Relaxed structures from a DFT study of the ligand transfer F* + Si(CH3)3(NMe2) → NMe2* + SiF(CH3)3, which hands NMe2 to a top Si atom (originally bonded to 3 O and 1 F) on amorphous SiO2 with 4.1 F per nm²

They can include metastable forms and reference structures, such as a clean host or a free molecule. Learned potentials proposed many of the starting structures, and made any amorphous part.

A slab (C5F6H21NO54Si30), relaxed in r2SCAN+rVV10 with the first 43 atoms held:
117
Lattice="12.0481 0 0 -0.1842 12.0409 0 0 0 27.5" pbc="T T F"
H 6.495 8.504 6
H 1.397 2.37 6.221
H 5.891 4.253 6.189
H 11.44 11.547 6.235
O 0.269 11.591 6.618
O 0.771 2.226 6.933
O 8.161 3.645 7.092
H 10.633 4.226 7.212
Si 6.606 3.958 7.436
Si 6.571 8.685 7.449
Si 0.771 0.764 7.654
O 7.192 10.182 7.743
H 2.94 4.14 7.884
Si 9.444 3.98 8.027
O 5.941 2.668 8.148
O 7.549 7.546 8.092
O 5.076 8.57 8.086
O 2.237 0.405 8.21
O 6.488 5.182 8.481
O 9.145 0.083 8.704
O 11.695 0.874 8.784
O 9.067 5.368 8.81
O 3.884 10.753 8.875
O 9.703 2.679 8.951
Si 7.654 6.183 8.968
Si 7.948 10.878 9
Si 3.326 0.06 9.347
Si 10.2 1.178 9.301
Si 2.994 4.342 9.335
Si 4.285 9.267 9.312
Si 5.335 2.545 9.649
O 8.806 9.659 9.647
O 4.435 1.199 9.654
O 2.707 5.875 9.705
O 2.968 8.441 9.835
O 4.384 3.811 9.963
O 1.833 3.47 10.075
O 6.863 11.426 10.101
O 7.36 6.45 10.524
O 5.329 9.28 10.562
Si 2.962 7.071 10.73
O 2.308 11.819 10.685
O 6.532 2.605 10.753
O 10.3 1.102 10.919
Si 9.247 9.623 11.223
O 11.587 3.334 11.381
O 4.439 6.919 11.378
Si 1.153 3.296 11.524
O 8.936 3.232 11.644
O 9.227 8.066 11.606
O 10.688 10.261 11.578
Si 7.025 11.505 11.71
O 1.744 7.091 11.796
Si 10.34 2.44 11.854
Si 7.987 7.064 11.884
Si 5.259 8.245 11.854
Si 7.547 2.474 11.972
O 7.842 0.887 12.12
O 1.642 1.893 12.144
O 8.103 10.372 12.107
Si 2.121 0.346 12.163
O 1.542 4.549 12.473
O 6.698 7.853 12.482
O 5.624 11.33 12.484
O 11.458 6.138 12.736
O 0.699 11.507 12.73
Si 1.034 6.048 12.821
O 8.699 6.003 12.875
O 4.334 8.853 13.022
Si 11.355 10.734 12.993
O 3.451 0.285 13.09
O 10.469 2.071 13.416
O 7.007 2.938 13.423
Si 10.121 6.097 13.663
Si 4.683 11.853 13.708
O 10.26 11.582 13.838
O 11.653 9.408 13.873
O 1.534 6.401 14.31
Si 9.961 0.947 14.462
O 5.687 0.954 14.498
F 10.179 4.784 14.528
H 4.011 2.841 14.596
H 2.691 4.001 14.631
O 10.132 7.38 14.641
Si 4.173 9.112 14.602
Si 6.985 1.895 14.677
O 8.374 1.055 14.776
O 4.397 10.692 14.799
H 1.231 1.249 15.091
O 2.723 8.647 15.103
Si 11.089 8.582 15.14
C 3.444 3.508 15.249
F 5.269 8.319 15.4
Si 1.741 7.439 15.523
H 0.331 3.641 15.581
H 4.122 4.28 15.624
H 2.602 0.302 15.68
F 10.693 1.177 15.829
C 1.842 1.031 15.972
F 6.806 2.714 15.998
O 0.308 8.029 15.969
F 10.237 9.503 16.079
C 0.257 3.99 16.614
H 0.151 5.086 16.59
H 1.192 0.561 16.713
Si 2.623 2.594 16.667
F 2.371 6.676 16.736
H 11.37 3.586 17.026
N 1.41 3.585 17.382
H 4.641 1.476 17.494
C 3.893 2.128 17.952
H 4.422 2.998 18.346
C 1.378 4.064 18.744
H 3.452 1.585 18.791
H 1.348 5.162 18.779
H 0.492 3.694 19.281
H 2.261 3.737 19.291

A slab (C5F6H21NO54Si30), relaxed in r2SCAN+rVV10 with the first 43 atoms held:
117
Lattice="12.0481 0 0 -0.1842 12.0409 0 0 0 27.5" pbc="T T F"
H 6.495 8.504 6
H 1.397 2.37 6.221
H 5.891 4.253 6.189
H 11.44 11.547 6.235
O 0.269 11.591 6.618
O 0.771 2.226 6.933
O 8.161 3.645 7.092
H 10.633 4.226 7.212
Si 6.606 3.958 7.436
Si 6.571 8.685 7.449
Si 0.771 0.764 7.654
O 7.192 10.182 7.743
H 2.94 4.14 7.884
Si 9.444 3.98 8.027
O 5.941 2.668 8.148
O 7.549 7.546 8.092
O 5.076 8.57 8.086
O 2.237 0.405 8.21
O 6.488 5.182 8.481
O 9.145 0.083 8.704
O 11.695 0.874 8.784
O 9.067 5.368 8.81
O 3.884 10.753 8.875
O 9.703 2.679 8.951
Si 7.654 6.183 8.968
Si 7.948 10.878 9
Si 3.326 0.06 9.347
Si 10.2 1.178 9.301
Si 2.994 4.342 9.335
Si 4.285 9.267 9.312
Si 5.335 2.545 9.649
O 8.806 9.659 9.647
O 4.435 1.199 9.654
O 2.707 5.875 9.705
O 2.968 8.441 9.835
O 4.384 3.811 9.963
O 1.833 3.47 10.075
O 6.863 11.426 10.101
O 7.36 6.45 10.524
O 5.329 9.28 10.562
Si 2.962 7.071 10.73
O 2.308 11.819 10.685
O 6.532 2.605 10.753
O 10.304 1.108 10.918
Si 9.236 9.625 11.226
O 11.588 3.345 11.389
O 4.441 6.92 11.377
Si 1.156 3.299 11.525
O 8.934 3.24 11.629
O 9.226 8.068 11.606
O 10.671 10.273 11.585
Si 7.017 11.511 11.71
Si 10.338 2.45 11.848
O 1.752 7.089 11.805
Si 7.993 7.058 11.886
Si 5.264 8.243 11.854
Si 7.55 2.478 11.968
O 7.844 0.89 12.117
O 1.639 1.888 12.126
O 8.086 10.368 12.109
Si 2.107 0.343 12.16
O 1.563 4.544 12.475
O 6.701 7.844 12.483
O 5.609 11.351 12.477
O 11.477 6.137 12.749
O 0.68 11.516 12.729
Si 1.053 6.039 12.833
O 8.716 6.002 12.877
O 4.348 8.854 13.028
Si 11.34 10.742 13
O 3.42 0.271 13.111
O 10.441 2.077 13.409
O 7.014 2.949 13.418
Si 10.137 6.099 13.672
Si 4.669 11.862 13.708
O 11.647 9.414 13.872
O 10.249 11.589 13.853
O 1.56 6.388 14.32
O 5.654 0.99 14.478
Si 9.936 0.958 14.458
F 10.201 4.79 14.543
O 10.143 7.385 14.648
Si 4.205 9.112 14.61
Si 6.968 1.907 14.671
O 8.348 1.051 14.774
H 2.6 2.336 14.769
O 4.41 10.697 14.801
H 0.853 2.514 15.017
O 2.771 8.617 15.13
Si 11.103 8.586 15.145
F 5.325 8.339 15.394
C 1.827 2.544 15.514
Si 1.76 7.428 15.532
H 1.862 11.376 15.545
F 10.668 1.218 15.82
H 1.985 3.571 15.858
F 6.791 2.73 15.989
O 0.329 8.03 15.96
F 10.259 9.502 16.096
H 0.2 11.6 16.111
C 1.25 11.662 16.404
H 4.359 0.965 16.791
F 2.353 6.644 16.752
Si 1.905 1.347 16.962
H 1.425 10.921 17.188
C 3.678 1.323 17.566
H 4.023 2.316 17.864
N 0.846 1.849 18.222
H 11.69 0.132 18.294
H 3.78 0.664 18.432
H 1.849 3.688 18.393
H 10.807 1.649 18.495
H 0.088 3.81 18.496
C 11.748 1.13 18.728
C 0.954 3.186 18.764
H 11.802 1.02 19.819
H 1.019 3.167 19.861

A slab (C5F6H21NO54Si30), relaxed in r2SCAN+rVV10 with the first 43 atoms held:
117
Lattice="12.0481 0 0 -0.1842 12.0409 0 0 0 27.5" pbc="T T F"
H 6.495 8.504 6
H 1.397 2.37 6.221
H 5.891 4.253 6.189
H 11.44 11.547 6.235
O 0.269 11.591 6.618
O 0.771 2.226 6.933
O 8.161 3.645 7.092
H 10.633 4.226 7.212
Si 6.606 3.958 7.436
Si 6.571 8.685 7.449
Si 0.771 0.764 7.654
O 7.192 10.182 7.743
H 2.94 4.14 7.884
Si 9.444 3.98 8.027
O 5.941 2.668 8.148
O 7.549 7.546 8.092
O 5.076 8.57 8.086
O 2.237 0.405 8.21
O 6.488 5.182 8.481
O 9.145 0.083 8.704
O 11.695 0.874 8.784
O 9.067 5.368 8.81
O 3.884 10.753 8.875
O 9.703 2.679 8.951
Si 7.654 6.183 8.968
Si 7.948 10.878 9
Si 3.326 0.06 9.347
Si 10.2 1.178 9.301
Si 2.994 4.342 9.335
Si 4.285 9.267 9.312
Si 5.335 2.545 9.649
O 8.806 9.659 9.647
O 4.435 1.199 9.654
O 2.707 5.875 9.705
O 2.968 8.441 9.835
O 4.384 3.811 9.963
O 1.833 3.47 10.075
O 6.863 11.426 10.101
O 7.36 6.45 10.524
O 5.329 9.28 10.562
Si 2.962 7.071 10.73
O 2.308 11.819 10.685
O 6.532 2.605 10.753
O 10.3 1.103 10.919
Si 9.247 9.623 11.223
O 11.586 3.336 11.381
O 4.439 6.92 11.379
Si 1.153 3.297 11.523
O 8.936 3.233 11.642
O 9.227 8.066 11.606
O 10.688 10.261 11.577
Si 7.025 11.506 11.71
O 1.743 7.091 11.795
Si 10.34 2.442 11.853
Si 7.987 7.064 11.884
Si 5.259 8.246 11.854
Si 7.547 2.475 11.972
O 7.843 0.888 12.119
O 1.639 1.891 12.142
O 8.103 10.372 12.107
Si 2.12 0.346 12.163
O 1.542 4.549 12.473
O 6.698 7.853 12.482
O 5.624 11.333 12.484
O 11.458 6.136 12.736
O 0.699 11.504 12.731
Si 1.034 6.047 12.821
O 8.698 6.002 12.874
O 4.334 8.856 13.022
Si 11.354 10.734 12.993
O 3.45 0.288 13.089
O 10.467 2.071 13.415
O 7.009 2.939 13.424
Si 10.121 6.095 13.663
Si 4.682 11.857 13.708
O 10.259 11.582 13.837
O 11.651 9.407 13.874
O 1.533 6.403 14.31
Si 9.961 0.947 14.461
O 5.685 0.957 14.499
F 10.175 4.78 14.525
H 4.023 2.872 14.639
O 10.133 7.377 14.643
Si 4.171 9.116 14.601
Si 6.985 1.897 14.677
H 2.706 4.037 14.653
O 8.374 1.055 14.777
O 4.395 10.696 14.798
H 1.265 1.267 15.071
Si 11.088 8.58 15.141
O 2.719 8.652 15.098
C 3.448 3.541 15.283
F 5.264 8.322 15.403
Si 1.74 7.442 15.521
H 0.318 3.648 15.573
H 2.628 0.332 15.693
H 4.122 4.309 15.67
F 10.694 1.177 15.827
C 1.853 1.053 15.967
F 6.808 2.716 15.998
O 0.307 8.028 15.97
F 10.234 9.499 16.08
C 0.23 3.996 16.605
H 0.119 5.091 16.581
H 1.189 0.574 16.689
Si 2.608 2.619 16.684
F 2.374 6.682 16.734
H 11.339 3.588 17.005
N 1.375 3.595 17.388
H 4.627 1.521 17.536
C 3.86 2.156 17.987
H 4.367 3.028 18.403
C 1.322 4.074 18.748
H 3.408 1.596 18.809
H 1.271 5.172 18.782
H 0.44 3.688 19.279
H 2.207 3.765 19.303

A slab (C2F5H12NO54Si29), relaxed in r2SCAN+rVV10 with the first 43 atoms held:
103
Lattice="12.0481 0 0 -0.1842 12.0409 0 0 0 27.5" pbc="T T F"
H 6.495 8.504 6
H 1.397 2.37 6.221
H 5.891 4.253 6.189
H 11.44 11.547 6.235
O 0.269 11.591 6.618
O 0.771 2.226 6.933
O 8.161 3.645 7.092
H 10.633 4.226 7.212
Si 6.606 3.958 7.436
Si 6.571 8.685 7.449
Si 0.771 0.764 7.654
O 7.192 10.182 7.743
H 2.94 4.14 7.884
Si 9.444 3.98 8.027
O 5.941 2.668 8.148
O 7.549 7.546 8.092
O 5.076 8.57 8.086
O 2.237 0.405 8.21
O 6.488 5.182 8.481
O 9.145 0.083 8.704
O 11.695 0.874 8.784
O 9.067 5.368 8.81
O 3.884 10.753 8.875
O 9.703 2.679 8.951
Si 7.654 6.183 8.968
Si 7.948 10.878 9
Si 3.326 0.06 9.347
Si 10.2 1.178 9.301
Si 2.994 4.342 9.335
Si 4.285 9.267 9.312
Si 5.335 2.545 9.649
O 8.806 9.659 9.647
O 4.435 1.199 9.654
O 2.707 5.875 9.705
O 2.968 8.441 9.835
O 4.384 3.811 9.963
O 1.833 3.47 10.075
O 6.863 11.426 10.101
O 7.36 6.45 10.524
O 5.329 9.28 10.562
Si 2.962 7.071 10.73
O 2.308 11.819 10.685
O 6.532 2.605 10.753
O 10.3 1.103 10.918
Si 9.239 9.623 11.225
O 11.588 3.339 11.379
O 4.44 6.92 11.379
Si 1.154 3.3 11.524
O 8.936 3.235 11.632
O 9.223 8.066 11.609
O 10.679 10.265 11.573
Si 7.018 11.508 11.71
Si 10.34 2.445 11.847
O 1.749 7.088 11.799
Si 7.987 7.059 11.886
Si 5.259 8.246 11.856
Si 7.551 2.475 11.968
O 7.842 0.887 12.123
O 1.641 1.894 12.14
O 8.091 10.369 12.108
Si 2.113 0.347 12.161
O 1.551 4.544 12.479
O 6.696 7.847 12.485
O 5.611 11.349 12.478
O 11.459 6.131 12.707
O 0.687 11.517 12.729
Si 1.035 6.045 12.824
O 8.703 5.998 12.875
O 4.337 8.86 13.023
Si 11.347 10.733 12.988
O 3.428 0.287 13.111
O 10.457 2.075 13.408
O 7.02 2.943 13.422
Si 10.134 6.097 13.651
Si 4.673 11.863 13.71
O 10.25 11.581 13.832
O 11.655 9.411 13.863
O 1.509 6.391 14.316
Si 9.962 0.949 14.455
O 5.674 0.977 14.49
F 10.21 4.786 14.523
O 10.148 7.378 14.629
Si 4.144 9.122 14.6
Si 6.988 1.897 14.672
O 8.377 1.058 14.787
O 4.4 10.701 14.8
Si 11.114 8.574 15.134
O 2.681 8.688 15.082
F 5.225 8.324 15.42
Si 1.782 7.408 15.552
F 10.726 1.181 15.806
F 6.807 2.72 15.992
O 0.326 8.027 15.963
H 1.95 4.665 16.123
F 10.25 9.493 16.07
N 2.561 6.567 16.774
C 2.396 5.14 16.996
H 3.371 4.674 17.176
H 3.273 8.323 17.694
H 1.758 4.939 17.864
C 3.194 7.253 17.889
H 4.206 6.867 18.05
H 2.623 7.118 18.815
